DFT results

At the r2SCAN+rVV10 level, the reaction [C5H9O2]* + Ru(tmm)(CO)3 → [C5H9O2]Ru(tmm)(CO)2* + CO (Ru(tmm)(CO)3 = tricarbonyl(trimethylenemethane)ruthenium) at a full inhibitor layer of pivalic acid (bound by tBuCOOH → C5H9O2* + ½ H2; 3.8 per nm²) on clean Ru(0001) surface (1.57 nm² cell) (remark: not checked against measurements; from a constrained structure, not a true saddle) shows a transition-state level, with the zero of energy at the separated reactants of 2.96 eV and an energy barrier with respect to the adsorbed state of 3.57 eV. According to rev-vdW-DF2//r2SCAN+rVV10, the reaction [C11H19O2]* + Ru(tmm)(CO)3 → [C11H19O2]Ru(tmm)(CO)2* + CO (Ru(tmm)(CO)3 = tricarbonyl(trimethylenemethane)ruthenium) at a full inhibitor layer of 2,2,6,6-tetramethyl-3,5-heptanedione (enol) (bound by Hthd + NH2* → C11H19O2* + NH3; 1.7 per nm²) on a-Si3N4 with an areal density of 4.3 per nm² for NH2 and 4.3 per nm² for NH (1.16 nm² cell) (remark: not checked against measurements; an unconfirmed saddle; its edge-sharing tetrahedra may be unusually reactive; one patch of a glass that a learned potential made; the slab has a lower form) has a transition-state level, with the zero of energy at the separated reactants of 2.13 eV and an energy barrier with respect to the adsorbed state of 2.58 eV. According to ωB97M-V//r2SCAN+rVV10, the reaction O-H* + HfCl4 → O-HfCl3* + HCl at a full inhibitor layer of butylphosphonic acid (bound by BuPO3H2 + OH* → PC4H10O3* + H2O; 5.4 per nm²), less one molecule per cell, on amorphous Al2O3 with 7.2 OH per nm² (1.11 nm² cell) (remark: not checked against measurements; from a constrained structure, not a true saddle; one patch of a glass that a learned potential made; the products lie above the transition state; the reference layer relaxed to a lower form; the slab has a lower form; the top may be a constrained point on the way into the layer) has a transition-state level, with the zero of energy at the separated reactants of -0.34 eV and a shift of the transition-state energy by the inhibitor, inhibited less uninhibited surface, each at its best site of 1.57 eV. According to optB88-vdW//r2SCAN+rVV10, the reaction [C5H7O2]* + HfCp(NMe2)3 → NMe2* + [C5H7O2]Hf(C5H5)(NMe2)2* (HfCp(NMe2)3 = (cyclopentadienyl)tris(dimethylamido)hafnium) at a full inhibitor layer of acetylacetone (enol) (bound by Hacac → C5H7O2* + ½ H2; 2.7 per nm²) on bare W(110) (1.48 nm² cell) (remark: not checked against measurements; from a constrained structure, not a true saddle) has a transition-state level, with the zero of energy at the separated reactants of 3.71 eV and an energy barrier with respect to the adsorbed state of 4.68 eV. According to HSE06-D3(BJ)//r2SCAN+rVV10, the reaction [CH3O3S]* + Hf(NMe2)4 → NMe2* + [CH3O3S]Hf(NMe2)3* (Hf(NMe2)4 = tetrakis(dimethylamido)hafnium) at a full inhibitor layer of methanesulfonic acid (bound by MeSO3H + OH* → CH3SO3* + H2O; 4.2 per nm²), less one molecule per cell, on a-HfO2 slab with 6.7 surface OH per nm² (1.19 nm² cell) (remark: not checked against measurements; from a constrained structure, not a true saddle; one patch of a glass that a learned potential made; the reference layer relaxed to a lower form) has a transition-state level, with the zero of energy at the separated reactants of -0.16 eV and an energy barrier with respect to the adsorbed state of 0.87 eV. According to rev-vdW-DF2//r2SCAN+rVV10, the reaction [C2H3O2]* + Ru(dmpd)2 → dmpd* + [C2H3O2]Ru(dmpd) (Ru(dmpd)2 = bis(2,4-dimethylpentadienyl)ruthenium) at a full inhibitor layer of acetic acid (bound by AcOH + OH* → C2H3O2* + H2O; 3.4 per nm²), less one molecule per cell, on a-SiO2 slab with 4.1 surface OH per nm² (1.45 nm² cell) (remark: not checked against measurements; a higher saddle may lie on the way; a lower path may exist; from a constrained structure, not a true saddle; one patch of a glass that a learned potential made; the slab has a lower form) has a transition-state level, with the zero of energy at the separated reactants of 3.38 eV and an energy barrier with respect to the adsorbed state of 4.09 eV. At the rev-vdW-DF2//r2SCAN+rVV10 level, the reaction [C4H12NSi]* + Ru(tmm)(CO)3 → [C4H12NSi]Ru(tmm)(CO)2* + CO (Ru(tmm)(CO)3 = tricarbonyl(trimethylenemethane)ruthenium) at a full inhibitor layer of bis(dimethylamino)dimethylsilane (bound by SiMe2(NMe2)2 + H* → SiC4H12N* + C2H7N; 1.4 per nm²) on native copper oxide modeled as Cu2O(100) with 5.6 bridging OH nm⁻² (1.43 nm² cell) (remark: not checked against measurements; an unconfirmed saddle) shows a transition-state level, with the zero of energy at the separated reactants of 1.56 eV and an energy barrier with respect to the adsorbed state of 2.06 eV. According to rev-vdW-DF2//r2SCAN+rVV10, the reaction Hf(NMe2)4 → C8H23HfN4* + H* (by C-H scission; Hf(NMe2)4 = tetrakis(dimethylamido)hafnium) at a full inhibitor layer of benzotriazole (bound by benzotriazole → C6H4N3* + ½ H2; 4.7 per nm²) on bare Cu(111) (1.48 nm² cell) (remark: not checked against measurements; a surface atom is drawn up, over an unknown barrier; from a constrained structure, not a true saddle) has a transition-state level, with the zero of energy at the separated reactants of 3.10 eV and an energy barrier with respect to the adsorbed state of 3.69 eV.